DFT results

| compound | symmetry | expt. | theory | result |
|---|---|---|---|---|
| LiAgNb₂O₆ | #146 | - | r2SCAN, static, by perturbation theory | powder-averaged static SHG coefficient 12.87 pm/V; maximum static SHG coefficient for parallel polarizations 22.97 pm/V |
| BeTiO3 | R-3c | - | HSE06 | calculated minimum vertical gap between the valence and conduction bands 4.17 eV; ρ_calc 3.89 g/cm3; energy relative to competing phases 156 meV per atom |
| rock salt YbAs | - | ordered moment = 0.82 μB (for Yb) | r2SCAN+rVV10 | maximum local magnetic moment 0.48 μB; net magnetization 0.00 T; magnitude of the spin polarisation of the Fermi-level density of states 0.0 %; magnetic energy difference ΔE = E_other − EFM (lowest-energy other order) -22 meV per magnetic atom |
| KY(TeO₃)₂ | #62 | - | HSE06 | calculated minimum vertical gap between the valence and conduction bands 4.24 eV |
| PdSe | #84 | - | r2SCAN, with a core hole | mean Pd 3d5/2 core-level binding energy from core-hole calculations 336.11 eV; largest Pd 3d5/2 core-level shift between any two sites 0.00 eV |
| RhPdAs | #189 | - | PBE | total magnetic moment per atom 0.00 μB/atom |
| Pb2SnF6 | Pcc2 | - | HSE06 | calculated band-gap energy 4.40 eV |
| YB₂C₂ | #60 | - | r²SCAN | ρ_calc 4.04 g/cm3; energy relative to competing phases 125 meV per atom; atomisation energy per atom 6.76 eV atom⁻¹; DOS at the Fermi level 0.25 per eV per atom |
| HfNI | #11 | - | r2SCAN+D4 | static k value 11.8 |
| Y₂TcH₆ | #225 | - | PBEsol | enthalpy of formation -0.62 eV atom⁻¹ |
| Li2Pd | P-3m1 | - | r²SCAN | enthalpy of formation -0.35 eV atom⁻¹ |
| Na₄TiO(PO₄)₂ | #39 | - | r²SCAN | atomic volume 12.9 Å³/atom |